When a surface N atom (bonded to H and Si, and to C of the adsorbate; 0.4 Å below the adsorbate-free surface's top heavy atom) beside reacted CO (inserted into a surface Si-N bond) on amorphous Si3N4 with 4.3 NH2 and 4.3 NH per nm² (coverage 0.86 per nm²) is calculated with PBEsol ΔSCF on r2SCAN+rVV10 geometries (remark: its lab check passed, but had no case like this; one small patch, and a learned potential made the glass; the surface is metastable, as it has a lower form; other products may be lower), the N 1s XPS binding energy referred to the vacuum level of the surface before adsorption and calibrated to a single measured peak is 402.78 eV and the ΔBE(N 1s) vs. the substrate peak is 1.62 eV. When Sn on Si's site next to interstitial Fe in diamond cubic Si (space group Fd-3m) (charge +1, spin 3/2, about C2v symmetry, nucleus: Si with 4 Si at 2.33 to 2.36 Å, 4.8 Å from the atom with the most spin, mean of 2 alike) is calculated with r2SCAN on HSE06 geometries, the local spin population from Voronoi analysis is 0.017 electrons. We ran rev-vdW-DF2 on the Ti(NH2)I2 adsorbate on the N/Ti-terminated TiN(100) facet (remark: this method missed its lab check) and found that its energy of formation from Ti(s), HI(g), NH3(g) and H2(g) is -5.29 eV. We ran B2GP-PLYP-D3(BJ)//ωB97X-D3(BJ) on gaseous Ru(cod)(CO) (name: carbonyl(1,5-cyclooctadiene)ruthenium) (remark: not checked against measurements) and found that its vertical ionization energy is 7.07 eV, its adiabatic ionisation energy is 6.60 eV, its E(neutral) − E(anion) with both at the neutral equilibrium geometry is 0.64 eV, its EA (adiabatic) is 0.90 eV and its first VDE of the corresponding monoanion is 1.24 eV. When an O atom (bonded to 4 In; 2.53 Å from the defect) at interstitial H (charge -1; as H on metal; nearest metals In at 1.9 Å, In at 2.0 Å, In at 2.2 Å, Zn at 2.9 Å and In at 3.5 Å) in amorphous In-Ga-Zn-O (In:Ga:Zn = 5:1:6) is calculated with r2SCAN (remark: such values missed their lab check; a learned potential made the glass; usually not the lowest form at this charge; includes a lasting rearrangement of the glass), the ¹⁷O quadrupole coupling constant (C_Q) is 3.33 MHz and the quadrupole asymmetry parameter η is 0.41. We ran transition-state theory on ωB97M-V//r2SCAN+rVV10 on the reaction O-H* + AlMe2(OiPr) → O-AlMe(OiPr)* + CH4 (AlMe2(OiPr) = isopropoxodimethylaluminium) at a full inhibitor layer of acetic acid (bound by AcOH + OH* → C2H3O2* + H2O; 3.4 per nm²), less one molecule per cell, on OH-terminated amorphous SiO2 (4.1 OH nm⁻²) (lateral cell area 1.45 nm², under 10 Pa of gas) (remark: not checked against measurements; one patch of a glass that a learned potential made; the slab has a lower form; with estimated vibrations) and found that its log10(r_net / s⁻¹) per site at 150 °C, competing reactions neglected is 1.4, its log10(r_net / s⁻¹) per site at 250 °C, competing reactions neglected is 1.2 and its log10(r_net / s⁻¹) per site at 350 °C, competing reactions neglected is 0.6. When gaseous CFI2 (name: fluorodiiodomethyl radical) is calculated with ωB97M-V//ωB97X-D3(BJ), the adiabatic ionisation energy is 7.65 eV. When a Cl atom (in Cl2HSi; bonded to Si, and to Zn of the surface) of reacted SiHCl3 (split into Cl2HSi (on O and Zn) and Cl (on Ga)) on clean amorphous InGaZnO4 (0.86 nm⁻² coverage) is calculated with HSE06 ΔSCF on r2SCAN+rVV10 geometries (remark: not checked against measurements; one small patch, and a learned potential made the glass; other products may be lower), the Cl 2p3/2 binding energy shift relative to Cl bonded to Si in gas-phase SiHCl3 is -0.22 eV. We ran r2SCAN+rVV10 on antipolar Pbca-HfO2 with 6.25% of the host cations replaced by bismuth and 1.56% of the oxygen sites left vacant to compensate (no applied stress, one SQS realization with cell contents Hf30Bi2O63) and found that its Bader charge of Bi (average) is 1.99 e, its Bader charge of Hf (average) is 2.73 e and its Bader charge of O (average) is -1.36 e. When the reaction Ir(C2H4)2(acac)(g) + 47/2 O3(g) → Ir(s) + 9 CO2(g) + 47/2 O2(g) + 15/2 H2O(g) (acac: acetylacetonate) is calculated with RPBE//rev-vdW-DF2 (remark: this method missed its lab check, putting depositions too far uphill), the reaction energy (electronic) is -83.76 eV, the reaction Gibbs energy at 200 °C with all gaseous species at partial pressures of 1 bar is -94.05 eV, the reaction Gibbs energy at 300 °C with all gaseous species at partial pressures of 1 bar is -96.27 eV and the reaction Gibbs energy at 400 °C with all gaseous species at partial pressures of 1 bar is -98.43 eV. When gaseous TaF5(PMe3)⁻ (doublet, anion of: pentafluoro(trimethylphosphine)tantalum) is calculated with ωB97X-D3(BJ), the shortest center-to-ligand Ta-F distance is 1.933 Å, the longest Ta–F distance from the central atom to a ligand is 2.001 Å, the distance between the tantalum and phosphorus atoms is 2.563 Å, the minimum F-Ta-F angle is 88 deg, the max. bond angle F-Ta-F is 177 deg and the minimum bond angle θ(F–Ta–P) is 77 deg. When the V_{Si} defect in zinc-blende Si0.5Ge0.5 (space group F-43m, No. 216) (ordered alloy, ground-state structure in each charge state) is calculated with r2SCAN (remark: the spin is unsure; not checked against measurements), the lowest principal value of the force dipole tensor at defect charge q = 0 (positive when it dilates the crystal) is -13.4 eV, the middle principal value of the elastic dipole tensor P_ij at q = 0 (positive = expands the crystal) is -13.4 eV and the largest eigenvalue of the defect force-dipole tensor at charge 0 (positive when the defect expands the lattice) is 1.9 eV. We ran CCSD(T)//ωB97X-D3(BJ) on the gas-phase ion-pair formation e⁻ + Se(OH)(OiPr) → Se(OiPr)⁺ + OH⁻ + e⁻ (remark: not checked against measurements) and found that its thermodynamic threshold energy at 0 K is 9.53 eV. We ran PBEsol on the polar Pca2₁ phase of ZrO2 with 25 cat.% Ce (no applied stress, one SQS realization with cell contents Zr24Ce8O64) (remark: the polar phase is strongly distorted) and found that its direction-averaged clamped-strain static permittivity is 41.4, its static dielectric constant along the long a axis at fixed strain is 27.3, its static dielectric constant along b at fixed strain is 34.8 and its polar-axis (c) static dielectric constant, strain-clamped is 62.2. We ran ωB97M-V/SMD//B3LYP-D4 on the aqueous cleavage of the Ge-H bond of GeH(GeH3)2-H (a cluster model of germanium) by water (helped by F⁻) (adduct-free direct pathway, 1 M etchant, 3 added explicit waters) (remark: this method missed its lab check; the change with temperature is unreliable; ωB97M-V's barriers for Ge and SiGe are far above those from measured etch rates) and found that its Δ‡G at 80 °C (greatest increase from the reactants or any preceding local minimum) is 170.7 kJ mol⁻¹ and its log10 k (Eyring, per bond, k in s⁻¹, 80 °C, 1 M etchant) is -12.4. When the reaction MoCl5 → MoCl4* + Cl* at a full inhibitor layer of acetylacetone (enol) (bound by Hacac → C5H7O2* + ½ H2; 2.4 per nm²), less one molecule per cell, on Pt(111) (clean surface) (lateral cell area 1.67 nm², under 10 Pa of gas) is calculated with transition-state theory on r2SCAN+rVV10 (remark: not checked against measurements; the product can fall back, so it assumes a further step that takes 1 s; with estimated vibrations), the log10(r_net / s⁻¹) per site at 250 °C, competing reactions neglected is -0.4, the log10(r_net / s⁻¹) per site at 400 °C, competing reactions neglected is -0.2 and the log10(r_net / s⁻¹) per site at 550 °C, competing reactions neglected is 0.0. When initially unpassivated copper (111) surface with fluorine adsorbed to an areal density of 13.7 atoms/nm² (0.66 nm^2 surface supercell) is calculated with r2SCAN+rVV10 (remark: a rebuilt layer, which a real surface needn't reach), the average Bader charge before modification on lifted surface Cu bonded to 5 added F is -0.03 e, the final mean Bader charge on lifted surface Cu with 5 bonds to added F is 1.35 e, the ⟨d_Cu–Cu⟩ of intact back bonds prior to surface modification (lifted surface Cu bearing 5 added F) is 2.517 Å and the ⟨d_Cu–Cu⟩ of intact back bonds on the modified surface (lifted surface Cu bearing 5 added F) is 3.093 Å. We ran r2SCAN+rVV10 on a (100) slab in vacuum with 2 cation layers cleaved from bulk θ-Al2O3 (space group C2/m) (indices based on a 11.8 × 2.9 × 5.6 Å unit cell, bare surfaces) (remark: not checked against measurements) and found that its mean cation Bader charge Q_B in cation layer 1 from the surface, averaged over the upper and lower faces is 2.50 e. We ran binary-encounter-Bethe (BEB) theory on Hartree-Fock orbitals with an ωB97M-V threshold on gaseous AsH (name: arsenic monohydride) (remark: not checked against measurements) and found that its maximum total electron-impact ionization cross section is 4.82 Å² and its peak position of the electron-impact ionization cross section is 52 eV. When CH3OH on Co(0001) is calculated with detailed balance with unit sticking on rev-vdW-DF2 (remark: this method missed its lab check on binding energies), the base-10 logarithm of the desorption rate constant in s⁻¹ at 200 °C is 10.5, the base-10 logarithm of the desorption rate constant in s⁻¹ at 300 °C is 11.3 and the base-10 logarithm of the desorption rate constant in s⁻¹ at 400 °C is 11.9. We ran HSE06 + one-dimensional multiphonon theory on the H_{i} defect in gallium(III) nitride (net spin moment: 1 μB for charge 0, 0 μB for charge -1) (remark: one charge is never the lowest (negative U); other routes probably dominate; such values missed their lab check badly, and real capture can be far faster) and found that its hole trapping cross-section at 300 K, direct multiphonon mechanism, trap charge -1 before capture is 3.8e-21 cm², its hole trapping cross-section at 150 K, direct multiphonon mechanism, trap charge -1 before capture is 2.4e-21 cm², its hole trapping cross-section at 450 K, direct multiphonon mechanism, trap charge -1 before capture is 9.8e-21 cm², its direct multiphonon hole capture coefficient at 300 K for the defect in charge state -1 is 3.8e-14 cm³/s and its thermal activation energy of σ_p near 300 K, hole capture by the defect in charge state -1 is 0.04 eV. When the gas-phase reaction [Hf(OMe)4]2 → 2 Hf(OMe)4 is calculated with ωB97M-V//PBE0-D3(BJ) (remark: not checked against measurements), the ΔH_diss at 298 K is 148.9 kJ mol⁻¹, the ΔG_r at 298 K and 1 bar is 94 kJ mol⁻¹, the ΔG_r at 500 K and 1 bar is 58 kJ mol⁻¹ and the ΔG_r at 700 K and 1 bar is 24 kJ mol⁻¹. When SiH3CH3* → CH3* + SiH3* on TiSi2(021) (C49, Si-term., a < c < b) is calculated with RPBE//rev-vdW-DF2 (remark: not checked against measurements), the reaction energy at infinite separation of the adsorbed species is -0.85 eV. We ran r2SCAN + T-matrix and Boltzmann transport on the Fe_{C} defect in 4H-carborundum (4H, Fe_C(k), q = +2, 2 unpaired spins, relaxed off-center, no phonon–carrier scattering, n_def = 1×10²⁰ cm⁻³, orientational average) (remark: this method missed its lab check on dopants that give free carriers; leaves out scattering by the defect's spin or reorientation; may not be converged in the phonon mesh) and found that its lattice thermal conductivity κ_L at 300 K in the mass-only approximation for defect scattering is 237 W/m-K. When one HF molecule in amorphous Si36O75H6 cell representing SiO2 with one OH per six silicon atoms (in the ring of 11 Si and 11 O forming one cell's limiting constriction, whose centre lies 1.67 Å from the nearest atom of the undistorted network, shortest contact 1.47 Å for H···O) is calculated with r2SCAN+rVV10 (remark: not checked against measurements; the glass is a bond-switching model), the activation energy for permeation, from the gas phase to the top of the easiest path through the glass is 0.12 eV, the migration energy E_m (deepest site to the peak of the lowest-barrier path across the glass) is 0.89 eV and the ZPVE contribution to the permeation energy barrier is 0.08 eV. We ran ωB97X-D3(BJ) on the product complex of the gas-phase ligand exchange Pt(CH3)2(cod) + BH3 → PtH(CH3)(cod) + BH2CH3 (singlet; cod: 1,5-cyclooctadiene) and found that its entropy with respect to the infinitely separated reactants (298 K, 1 bar) is -159.0 J/(mol K), its length of the additional Pt-B bond between the two reactants is 2.28 Å, its Mayer bond order of the additional Pt–B bond between the two reactants is 0.28, its length of the additional Pt-H bond between the two reactants is 1.85 Å, its Mayer bond order of the additional Pt–H bond between the two reactants is 0.30 and its Hirshfeld partial charge summed over the first reactant's atoms is 0.27 e. When the gas-phase electron-impact dissociative ionization MoO2HCl + e⁻ → H⁺ + MoO2Cl + 2e⁻ is calculated with ωB97M-V//ωB97X-D3(BJ) (remark: not checked against measurements), the thermodynamic threshold energy at 0 K is 16.37 eV. When an O atom (bonded to 1 Ga and 2 Zn; 3.97 Å from the defect) at an O vacancy (charge 0; the missing O was bonded to 4 Zn; nearest metals Zn at 1.5 Å, Zn at 1.8 Å, Zn at 1.9 Å, Zn at 2.8 Å and Zn at 3.3 Å) in amorphous In-Ga-Zn-O (In:Ga:Zn = 1:1:4) is calculated with LAK on r2SCAN geometries (remark: such values missed their lab check; a learned potential made the glass), the ¹⁷O quadrupole coupling constant (C_Q) is 3.89 MHz. When the reaction Al(CH2CHCH2)Cl2* → Al(CH2CHCH2)Cl* + Cl* on Al/Ni-terminated NiAl(110) is calculated with harmonic transition-state theory on optB88-vdW//rev-vdW-DF2 (remark: the same calculation in rev-vdW-DF2 missed its lab check on barriers), the log10 k_fwd (s⁻¹) at 200 °C is 9.4, the log10 k_fwd (s⁻¹) at 300 °C is 10.0, the log10 k_fwd (s⁻¹) at 400 °C is 10.5, the log10 of the reverse rate constant in s⁻¹ at 300 °C, per site at unit coverages is 12.9 and the log10 of the reactive sticking coefficient at 300 °C is 0.0. We ran r2SCAN-D4//ωB97X-D3(BJ) on gaseous As(NMe2) (name: (dimethylamido)arsenic) (remark: not checked against measurements; a ground state's spin is unsure) and found that its vertical ionization energy is 7.03 eV, its adiabatic ionisation energy is 6.87 eV, its E(neutral) − E(anion) with both at the neutral equilibrium geometry is 0.71 eV and its EA (adiabatic) is 0.81 eV. We ran ωB97X-D3(BJ) on gaseous LaOF⁻ (doublet, anion of: fluorooxolanthanum) (remark: the ion may have a lower form) and found that its net Hirshfeld charge on the La atom is 0.15 e, its net Hirshfeld charge on the O atom is -0.69 e, its net Hirshfeld charge on the F atom is -0.46 e, its Hirshfeld spin population ρ_spin(La) is 1.00, its Hirshfeld spin population ρ_spin(O) is 0.00 and its Hirshfeld spin population ρ_spin(F) is 0.00. We ran r2SCAN+rVV10 on HCl/m-HfO2(-111) at a coverage of 3.1 HCl per nm², starting from the clean surface (1.31 nm^2 surface supercell) (remark: a rebuilt layer, which a real surface needn't reach; from a provisional projection) and found that its ICOHP(Cl-Hf), mean for added Cl bonded to 1 Hf is -4.23 eV and its mean Cl-Hf bond order (ICOBI) for added Cl bonded to 1 Hf is 0.65.